Computed values

Formula, Symmetry, System, Theory, Remark, Result
Ti₃WSi₄, Pm, -, rVV10, -, "near-Fermi-level density of states (DOS, window half-width ≈ 0.2 eV) 0.585 states/eV per atom"
ZrReS4, P-6m2, -1% biaxial strain in the (0001) plane, PBE+D3(BJ), -, "near-Fermi-level density of states (DOS, window half-width ≈ 0.2 eV) 0.613 states/eV per atom; elastic strain energy 3.123 meV per atom; average of the two in-plane principal stresses (tension taken as positive) -2.372 GPa"
Pt₂TaTe₆, C2/m, -, LDA, -, "near-Fermi-level density of states (DOS, window half-width ≈ 0.2 eV) 0.511 states/eV per atom"
AgLi, P3m1, +3% uniaxial strain along [11-20], GGA-PBEsol, -, "near-Fermi-level density of states (DOS, window half-width ≈ 0.2 eV) 0.340 states/eV per atom; average v_F 9.434 10⁵ m/s"
PbSiAs2, R3m, -, vdW-DF, -, "near-Fermi-level density of states (DOS, window half-width ≈ 0.2 eV) 0.114 states/eV per atom"
Nb₂CaBaO₆, P4/mmm, -, r²SCAN, doubtful, "near-Fermi-level density of states (DOS, window half-width ≈ 0.2 eV) 0.251 states/eV per atom"
SnSi₂, Imma, -, GGA-PBE, -, "near-Fermi-level density of states (DOS, window half-width ≈ 0.2 eV) 0.127 states/eV per atom"
NiCoRuSi₆, P3m1, +1.5% biaxial strain in the (0001) plane, LDA, -, "near-Fermi-level density of states (DOS, window half-width ≈ 0.2 eV) 0.343 states/eV per atom"